Simulation summary

Task: estimate the DFT-PBEsol result for orthorhombic Fe3Al2 [No. 43].
Answer: volume 12 Å^3/atom

Task: estimate the vdW-DF3-opt1 result for a (001) surface slab of La2Au4Ag3 (about 7 Å thick (on the ordered crystal's own axes), with Pt for the outermost Au).
Answer: electron work function 4.2 eV

Q: What does GFN1-xTB (tight binding) give for monoclinic Ge7SbSi16 [No. 6] (middle pair)?
A: The pair interaction energy E_int (negative values indicate attraction) is 0.099 eV.

Q: What does DFT-PBEsol give for vacancy-ordered double perovskite rubidium hafnium chloride?
A: The E_form is -2.0 eV atom⁻¹.